{"compound": "interstitial N just below the surface of Mo/Si-terminated tetragonal MoSi2(110)", "system": "most favorable subsurface site in the top 2.15 Å for the most weakly adsorbed atom at a coverage of 9.3 N atoms per nm² (5 per supercell), the rest left on the surface", "method": "BEEF-vdW on rescaled rev-vdW-DF2 geometries", "remark": "the same calculation in rev-vdW-DF2 missed its lab check on pure metals; the layer reconstructs the surface, and other reconstructions may be lower; a whole plane shifted sideways, so it may depend on the slab's size; reference state: metastable, as a structure with another adatom moved lies lower", "relative energy vs. surface N [eV]": -0.76}
{"compound": "subsurface interstitial N under the Mo(100) surface", "system": "the most weakly bound atom of an adsorbed layer of 5.0 N atoms/nm² (4 per cell), with the others left on the surface, most stable site 2.15 to 4.3 Å deep", "method": "r²SCAN+rVV10 on rescaled rev-vdW-DF2 geometries", "remark": "the same calculation in rev-vdW-DF2 missed its lab check on pure metals", "relative energy vs. surface N [eV]": 2.08}